| Compound | Space group | Case | Method | Result |
|---|---|---|---|---|
| Na2PbNiO4 | C2/m, No. 12 | temperature: 300 | Boltzmann equation in r2SCAN+U | mean phonon Γ/ω (r2SCAN+U, 300 K) 2.4 % |
| Ca2CuWO6 | P-1, No. 2 | temperature: 300 | Boltzmann equation in r2SCAN+U | mean phonon Γ/ω (r2SCAN+U, 300 K) 2.9 %; coherence fraction κ_C/κ_L at 300 K (r2SCAN+U, BTE) 16.56 % |
| Nd7Mo7O30 | R-3, No. 148 | temperature: 300 | Boltzmann equation in r2SCAN+U | mean phonon Γ/ω (r2SCAN+U, 300 K) 2.9 %; coherence fraction κ_C/κ_L at 300 K (r2SCAN+U, BTE) 30.71 % |
| Cs2Ni2Mo3O12 | P213, No. 198 | temperature: 300 | Boltzmann equation in r2SCAN+U | mean phonon Γ/ω (r2SCAN+U, 300 K) 5.2 %; relative coherence contribution to the lattice thermal conductivity at 300 K (r2SCAN+U) 56 % |
| BaV2Si4O12 | C2/m, No. 12 | temperature: 300 | Boltzmann equation in r2SCAN+U | mean phonon Γ/ω (r2SCAN+U, 300 K) 2.2 %; coherence fraction κ_C/κ_L at 300 K (r2SCAN+U, BTE) 12.61 % |
| PbCoSiO4 | P63, No. 173 | temperature: 300 | Boltzmann equation in r2SCAN+U | mean phonon Γ/ω (r2SCAN+U, 300 K) 4.4 %; relative coherence contribution to the lattice thermal conductivity at 300 K (r2SCAN+U) 38 % |
| AgPb2Mg2V3O12 | I41/acd, No. 142 | temperature: 300 | Boltzmann equation in r2SCAN+U | mean phonon Γ/ω (r2SCAN+U, 300 K) 4.8 %; relative coherence contribution to the lattice thermal conductivity at 300 K (r2SCAN+U) 59 % |
| Fe2GeO5 | Imm2, No. 44 | temperature: 300 | Boltzmann equation in r2SCAN+U | mean phonon Γ/ω (r2SCAN+U, 300 K) 1.4 %; coherence fraction κ_C/κ_L at 300 K (r2SCAN+U, BTE) 1.62 % |